{"formula": "Al1 Ga1 N2", "sg": "P4/mmm, no. 123", "case": "(1 1 0) surface, t_film = 4.1 Å", "xc": "PBE", "electron affinity (EA) [eV]": 3.25}
{"formula": "Hf2 N2 S1", "sg": "P63/mmc, no. 194", "case": "(11-20) surface, t_film = 3.6 Å", "xc": "PBE", "electron affinity (EA) [eV]": 4.30}
{"formula": "AuGaSTe", "sg": "R3m", "case": "(11-20) surface, 8.5 Å film", "xc": "MS2", "electron affinity (EA) [eV]": 4.16}
{"formula": "Al1 Ga1 Sb2", "sg": "R3m, no. 160", "case": "(11-20) surface, t_film = 8.7 Å", "xc": "PBEsol", "electron affinity (EA) [eV]": 4.13}
{"formula": "Al1 Cu2 Ga1 O4", "sg": "P-3m1, no. 164", "case": "(11-20) surface, t_film = 7.4 Å", "xc": "HSE06", "electron affinity (EA) [eV]": 3.35}
{"formula": "CdZnTe2", "sg": "R3m", "case": "(11-20) surface, 9.0 Å film", "xc": "PBE", "electron affinity (EA) [eV]": 3.78}
{"formula": "Bi2Se3", "case": "sheet", "xc": "r²SCAN+rVV10", "electron affinity (EA) [eV]": 5.00}
{"formula": "In3 P1 Sb2", "sg": "I-4m2, no. 119", "case": "(1 0 0) surface, t_film = 9.1 Å", "xc": "PBE", "electron affinity (EA) [eV]": 4.13}
{"formula": "zinc-blende InSb", "sg": "F-43m", "case": "(110) surface, 7.0 Å film", "xc": "r²SCAN", "electron affinity (EA) [eV]": 4.36, "lab value": "electron affinity 4.59 eV (single crystal, (110) face, photoelectric threshold minus gap)"}
{"formula": "Ag1 F4 Li1", "sg": "P21/c, no. 14", "case": "(0 0 1) surface, t_film = 12.1 Å", "xc": "HSE06@PBE", "electron affinity (EA) [eV]": 7.53}
{"formula": "HfMoN2O2", "sg": "C2/m", "case": "(110) surface, 11.2 Å film", "xc": "r²SCAN+rVV10", "electron affinity (EA) [eV]": 4.48}
{"formula": "beta-GaS", "case": "sheet, 3-layer-thick film", "xc": "LDA", "electron affinity (EA) [eV]": 4.23}
{"formula": "O4 Si1 Sn1", "sg": "Cmmm, no. 65", "case": "(0 1 0) surface, t_film = 9.6 Å", "xc": "PW91", "electron affinity (EA) [eV]": 5.53}
{"formula": "In3 S1 Se1 Te1", "sg": "Cm, no. 8", "case": "sheet, 3-layer-thick film", "xc": "LDA", "remark": "doubtful", "electron affinity (EA) [eV]": 4.80}
{"formula": "SnBiSbTe4", "sg": "R-3m", "case": "sheet, 1 layer", "xc": "r²SCAN+rVV10", "remark": "doubtful", "electron affinity (EA) [eV]": 4.18}
{"formula": "In1 N3 Sc2", "sg": "Immm, no. 71", "case": "(0 0 1) surface, t_film = 14.4 Å", "xc": "LDA", "electron affinity (EA) [eV]": 3.78}